PBEsol run on Si: the Si(001) surface with 1 B and 2 Si added, structure bf8204 finished: energy change from the start = -0.28 eV